Pt-Ni-Al compound Pt2NiAl3 (R3m)
functional: HSE
energy of formation: -0.72 eV per atom

La8AsP3Se4 (C2)
functional: GGA-PBEsol
energy of formation: -1.86 eV per atom

ZrTi2GeO8 (Cmm2)
functional: r²SCAN
energy of formation: -2.98 eV per atom

Cs3ClBr2 (P-3m1)
functional: vdW-DF3-opt2
remark: doubtful: it includes the strain energy of another functional's geometry
energy of formation: -2.07 eV per atom

gallium aluminum telluride (Ga2AlTe4) (I-42m)
functional: r²SCAN
remark: doubtful: it relaxed to a cell whose proportions differ from the given one's by over 8%
energy of formation: -0.37 eV per atom

Mg3V2O8 (R-3m)
functional: r²SCAN
energy of formation: -2.73 eV per atom

Zr2CoGa (P21/m)
functional: PET-OMat-S (machine-learned potential)
remark: doubtful: it relaxed to a cell whose proportions differ from the given one's by over 8%
energy of formation: -0.47 eV per atom

ZnHgSeTe (C2)
functional: r²SCAN
energy of formation: -0.44 eV per atom

KMnCl3 (P4/mbm)
functional: r²SCAN
remark: not the ground state
energy of formation: -1.88 eV per atom
experiment: KMnCl3 (phase not stated): formation enthalpy = -223.4 kcal/mol (298 K, solution calorimetry)

Sr4Cu3Pd (Pm)
functional: DFT-LDA
remark: doubtful: it includes the strain energy of another functional's geometry
energy of formation: -0.17 eV per atom

Pb8Cd2SeS5Te4 (Cm)
functional: r²SCAN+rVV10
remark: doubtful: it includes the strain energy of another functional's geometry
energy of formation: -0.59 eV per atom

Fe-Co compound FeCo2 (C2/m)
functional: HSE
remark: doubtful: it includes the strain energy of another functional's geometry
energy of formation: -0.27 eV per atom

TlHgAsS3 (Cmce)
functional: r²SCAN
energy of formation: -0.32 eV per atom

InGaSSe2 (R3m)
functional: r²SCAN+rVV10
remark: doubtful: it includes the strain energy of another functional's geometry
energy of formation: -0.74 eV per atom

ordered Zn0.5Cd0.5S (Pm)
functional: HSE
energy of formation: -0.83 eV per atom

HgZn2S2Se (R3m)
functional: HSE
energy of formation: -0.67 eV per atom

rhodium indium gallium sulfide (Rh3InGaS2) (R-3m)
functional: rev-vdW-DF2
energy of formation: -0.55 eV per atom

vanadium germanide (VGe2) (P6222)
functional: GGA-PBEsol
energy of formation: -0.28 eV per atom

lanthanum palladium antimonide (LaPdSb2) (P4/nmm)
functional: GGA-PBEsol
energy of formation: -0.91 eV per atom

manganese cobalt oxide (Mn2CoO6) (P-31m)
functional: r²SCAN
remark: doubtful: it includes the strain energy of another functional's geometry
energy of formation: -1.61 eV per atom

hafnium cobalt silicide (HfCoSi2) (Cmcm)
functional: AM05
remark: doubtful: it includes the strain energy of another functional's geometry
energy of formation: -0.75 eV per atom

Ni-Pd-Cu-Zn compound NiPdCu4Zn6 (I4/mmm)
functional: MS-PBEl
remark: doubtful: it includes the strain energy of another functional's geometry
energy of formation: -0.18 eV per atom

Fr8HfZrTe8 (Amm2)
functional: r²SCAN
energy of formation: -1.23 eV per atom

Sc2Cu2Zn (P4/mbm)
functional: mBEEF
remark: doubtful: it includes the strain energy of another functional's geometry
energy of formation: -0.32 eV per atom